Compound; Space group; Theory; E_form [eV/atom]
Pb2MgUO6; P21/c; r2SCAN meta-GGA; -2.42
La2Ga2Se; R-3m; r²SCAN+D4; -1.44